Ca2Ti2SnO8 (space group C2/m), (110) surface, 15.8 Å film
functional: vdW-DF2
ionization potential: 6.6 eV

Sc5RuPd4 (space group P4/mmm), neutral Sc-on-Ru antisite, 40-atom cell
functional: PBEsol
average DOS within approximately ±0.4 eV of the Fermi level: 0.707 states/eV per atom

Sc<sub>6</sub>Cu<sub>5</sub>Zn intermetallic (space group Cmmm), Hf-for-Sc substitution (next to 7 Cu, 6 Sc and 1 Zn), 1 of 18 replaced
functional: PBEsol
substitutional energy: 0.4 eV

cesium silver bromide Cs<sub>5</sub>AgBr<sub>4</sub> (space group I4/mmm)
functional: r2SCAN
computed bandgap energy: 1.8 eV